Computed values

1. orthorhombic Cr6RuIr5 [Immm]: DFT (r2SCAN) field gradient Vzz (Ru) 2.81 ×10²¹ V/m², quadrupole coupling size (Ru) 31.3 MHz, highest NQR line (Ru) 9.37 MHz
2. rhombohedral Ca8LaPt6 [R-3]: DFT (r2SCAN) field gradient Vzz (Pt) 14.0 ×10²¹ V/m², field gradient's asymmetry (Pt) 0.38
3. Zr2PtCu [Amm2]: DFT (r2SCAN) resistivity times mean free path along worst axis 27.5 ×10⁻¹⁶ Ω m²
4. tetragonal Au2TiAl [P4/mmm]: DFT (r2SCAN) field gradient Vzz (Au) -2.48 ×10²¹ V/m², field gradient's asymmetry (Au) 0.00, quadrupole coupling size (Au) 32.8 MHz, highest NQR line (Au) 16.4 MHz
5. tetragonal AgAlSiS4 [I-4]: DFT (r2SCAN) rms displacement at 298 K (Ag, c) 0.152 Å, rms displacement at 298 K (Ag, perpendicular to c) 0.147 Å, rms displacement at 298 K (Al, c) 0.101 Å, rms displacement at 298 K (Al, perpendicular to c) 0.097 Å, rms displacement at 298 K (Si, c) 0.092 Å, rms displacement at 298 K (Si, perpendicular to c) 0.096 Å
6. cubic Ba3Ta4O12 [Im-3m]: DFT (r2SCAN) sunlight absorbed by an opaque piece 51 %, daylight through a 10 nm film 98 %
7. rhombohedral Bi2Te2Se(0001)/hexagonal BN(0001) heterointerface: r2SCAN+rVV10 with HSE06 band edges (remark: this method missed its lab check) conduction offset (film less substrate) -3.93 eV
8. monoclinic Pd4Pt3Au [C2/m]: DFT (r2SCAN) field gradient Vzz (Au) -0.65 ×10²¹ V/m², field gradient's asymmetry (Au) 0.14, quadrupole coupling size (Au) 8.58 MHz, highest NQR line (Au) 4.30 MHz
9. orthorhombic BaAl4O7 [Pmn2_1], Ba self-interstitial, in the growth that favours it most: r2SCAN with HSE06 band edges (remark: further charges may be stable) formation energy with Fermi level in mid gap 1.02 eV
10. monoclinic Y2AuSi [P2_1/m], 197Au Mössbauer spectrum: DFT (r2SCAN) quadrupole splitting (Au) 2.17 mm/s, field gradient Vzz (Au) 19.2 ×10²¹ V/m², field gradient's asymmetry (Au) 0.64
11. tetragonal SrCoAuP [P4/nmm]: r2SCAN + spin-orbit coupling orbital moments (spins along a, Co) 0.012 μB
12. monoclinic La4AuC [C2/c], 197Au Mössbauer spectrum: DFT (r2SCAN) quadrupole splitting (Au) -1.36 mm/s, field gradient Vzz (Au) -11.3 ×10²¹ V/m², field gradient's asymmetry (Au) 0.90
13. trigonal BaNbSbO6 [P-31c], substitutional Eu on the Ba site, in the growth that favours it most: r2SCAN with HSE06 band edges formation energy with Fermi level at valence band top (charge +1) -1.87 eV, formation energy with Fermi level at valence band top (charge 0) 0.61 eV
14. tetragonal Ba2SrGa [P4/mmm]: DFT (r2SCAN) states at Fermi level 0.60 per eV per atom, unenhanced Sommerfeld coefficient 5.68 mJ/(mol K²)
15. PtGeSe3 [C2/m]: HSE06 + spin-orbit coupling undoped conductivity over relaxation time (best conducting, 600 K) 1e-05 ×10¹⁸ per Ω m s, undoped conductivity over relaxation time (second, 600 K) 8.7e-06 ×10¹⁸ per Ω m s, undoped conductivity over relaxation time (third, 600 K) 6.4e-06 ×10¹⁸ per Ω m s
16. NiAl(110)/TaN-ended ε-Fe2N-type Ta2N(11−21): r2SCAN+rVV10 contact angle 47 degrees
17. monoclinic ZrSi2O6 [C2/c], substitutional Nb on the Zr site: r2SCAN with HSE06 band edges zero phonon line (hole capture at charge 0) 4.19 eV, relaxation energy (hole capture at charge 0) 0.96 eV, mean phonon energy (hole capture at charge 0) 102 meV, lower bound on the Huang Rhys factor (hole capture at charge 0) 9.4, classical barrier to nonradiative capture (hole capture at charge 0) 2.73 eV, emission peak if radiative (hole capture at charge 0) 3.23 eV
18. trigonal Bi4SnS7 [P-3m1], electrons: HSE06 + spin-orbit coupling highest power factor over relaxation time (300 K) 2.4 ×10¹⁰ W/(m K² s), highest power factor over relaxation time (600 K) 5.1 ×10¹⁰ W/(m K² s), highest power factor over relaxation time (900 K) 8.7 ×10¹⁰ W/(m K² s)
19. CuGaxFe1−xS2 (x = 0.25) [I-42d], random alloy: hybrid DFT (HSE06) calculated band gap 1.64 eV
20. tetragonal TiPt2Au [P4/mmm], 197Au Mössbauer spectrum: DFT (r2SCAN) quadrupole splitting (Au) 1.55 mm/s, field gradient Vzz (Au) 14.6 ×10²¹ V/m², field gradient's asymmetry (Au) 0.00
21. orthorhombic CuInZrSe3 [Cmcm], holes: r2SCAN + spin-orbit coupling (remark: The undoped crystal's own electrons and holes change the coefficient by 10 μV/K or more up to 10¹⁹ per cm³ at 600 K and up to 10²⁰ at 900 K, and the second set's often at heavier doping and lower temperature too. Those values, of which some even have their sign reversed, hang on the gap, and on giving electrons and holes the same relaxation time. r2SCAN usually makes a gap too narrow) Seebeck coefficient at 900 K (doping 1e+18 per cm³) -1 μV/K
22. tetragonal HfCoNi2 [P4/mmm]: r2SCAN + spin-orbit coupling orbital moments (spins along c, Hf) -0.012 μB, orbital moments (spins along [110], Hf) -0.008 μB, orbital moments (spins along [110], Co) 0.040 μB, orbital moments (spins along [110], Ni) 0.011 μB
23. Gd3Sb5O12 [I-43m], at 300 K: DFT (r2SCAN) lattice thermal conductivity in 100 nm grains 1.3 W/(m K), isochoric heat capacity 2.09 MJ/(m³ K), heat capacity weighted anharmonic linewidth percent of frequency 4.5, cubic forces at classical thermal displacements percent of harmonic 15
24. orthorhombic LaAu2Al5 [Immm], 197Au Mössbauer spectrum: DFT (r2SCAN) quadrupole splitting (Au) -0.13 mm/s, field gradient Vzz (Au) -1.20 ×10²¹ V/m², field gradient's asymmetry (Au) 0.44